compound, symmetry, case, functional, result
TiWCu₂Rh₂, Imm2, -, DFT-r2SCAN, electronic density of states near the Fermi level (within about 0.2 eV) 0.947 states/eV per atom
V₂RhCo, P4/mmm, at the lattice parameters of V₂RhPt, DFT-r2SCAN, electronic density of states near the Fermi level (within about 0.2 eV) 1.228 states/eV per atom; average electron speed at the Fermi level 3.254 10⁵ m/s
Ba₂TaSnO₆, P4/mmm, -, r2SCAN+rVV10, electronic density of states near the Fermi level (within about 0.2 eV) 0.113 states/eV per atom
SrCuSi₂, Cmcm, -, DFT-HSE06, electronic density of states near the Fermi level (within about 0.2 eV) 0.253 states/eV per atom